Simulation summary

At the a mean-field microkinetic model on optB88-vdW//rev-vdW-DF2 (worse than guessing on published processes) level, thermal ALD of NbSi2 on Si-terminated NbSi2(10-12) from NbCp(CO)4, then SiHCl3, then H2 (doses: 10 Pa for 2 s then 100 Pa for 10 s then 100 Pa for 10 s, with 5 s purges) (remark: this model missed its lab check; the model has no sink for the precursor's carbon, so any that stays limits growth; saturation is unsure, as dense layers rebuild the surface; etching, with solid NbC favoured; that may be false, as this functional puts deposition too far uphill) shows a net Nb loading per cycle at T = 300 °C of -0.19 atoms/nm² and a net Si loading per cycle at T = 300 °C of -0.39 atoms/nm².